First-principles data

We ran LDA on the (110) surface of wolframite-type scandium orthoniobate in P2/c, monoclinic (11.0 Å slab) and found that its electron affinity χ is 4.06 eV.
We ran HSE06 on the (110) surface of LiGaO2 (lithium metagallate) in I-42d, tetragonal (9.5 Å slab) and found that its electron affinity χ is 2.92 eV.
When the (001) surface of LiCdBO3 in P-1 (5.5 Å film) is calculated with rVV10, the electron affinity χ is 3.28 eV.
When the (010) surface of BaYCuSe3 in P21/m, monoclinic (6.1 Å slab) is calculated with vdW-DF-C09, the electron affinity χ is 3.09 eV.
We ran HSE06 on the (11-20) surface of BaCaS2 in P63/mmc (4.2 Å film) and found that its electron affinity χ is 1.42 eV.
We ran r2SCAN on the (010) surface of CuAlSTe in Cc, monoclinic (4.0 Å slab) and found that its electron affinity χ is 3.07 eV.
When the (100) surface of Pb2FeTaO6 (lead ferrotantalate) in I4/m, tetragonal (8.4 Å slab) is calculated with HSE06 (remark: not the ground state), the electron affinity χ is 3.93 eV.
When the (110) surface of Hf2Pt2InSb in I-42d (4.5 Å film) is calculated with r2SCAN+D3(BJ), the electron affinity χ is 4.05 eV.
We ran r2SCAN on a (100) film of InAl2P2As (thickness t ≈ 8 Å (ordered-cell indices)) and found that its electron affinity χ is 4.15 eV.
We ran r2SCAN+D3(BJ)-ATM on the (100) surface of Zr2TiO6 in P42/mnm, tetragonal (7.1 Å slab) and found that its electron affinity χ is 4.66 eV.
When a sheet of ordered In0.25Ga0.75Se0.75S0.25 in Pm, monoclinic (2L) is calculated with r2SCAN+D3(BJ) (remark: doubtful), the electron affinity χ is 3.74 eV.
We ran vdW-DF2 on a sheet of MoNCl3 in P-1 (2 layers) and found that its electron affinity χ is 6.22 eV.
We ran HSE06 on the (010) surface of Cu2SnTe3 in Imm2 (6.4 Å film) and found that its electron affinity χ is 4.65 eV.
We ran PBEsol on the (110) surface of frankdicksonite (barium difluoride) (6.5 Å slab) and found that its electron affinity χ is 0.75 eV.
When the (100) surface of CsCuSe in Cmcm, orthorhombic (5.4 Å slab) is calculated with LDA, the electron affinity χ is 1.15 eV.
When the (001) surface of BaTiS4 in C2/c (11.1 Å film) is calculated with HSE12, the electron affinity χ is 3.49 eV.
We ran r2SCAN on the (100) surface of TeSe5 in C2, monoclinic (15.8 Å slab) and found that its electron affinity χ is 5.18 eV.
We ran vdW-DF2 on a sheet of Li2PdBr6 in P-31m, trigonal (1L nanosheet) and found that its electron affinity χ is 6.44 eV.
We ran PBEsol+D3(BJ) on the (100) surface of AuAsO4 in I-4, tetragonal (15.1 Å slab) and found that its electron affinity χ is 6.22 eV.
When the (100) surface of CdHg2SeTe2 in Imm2, orthorhombic (4.5 Å slab) is calculated with HSE06, the electron affinity χ is 3.80 eV.
When the (010) surface of AcCN2F in P21/m, monoclinic (6.2 Å slab) is calculated with mBEEF, the electron affinity χ is 1.30 eV.
When the (11-20) surface of RbGeSbBr6 in P312, trigonal (7.2 Å slab) is calculated with HSE06, the electron affinity χ is 3.25 eV.
When a (100) film of MgSnN2 (magnesium tin nitride) (t_film ≈ 9 Å, surface ∥ parent {10-10}_hex) is calculated with HSE06, the electron affinity χ is 4.16 eV.
We ran r2SCAN on the (110) surface of CsAu2P in Cmcm, orthorhombic (8.7 Å slab) and found that its electron affinity χ is 2.70 eV.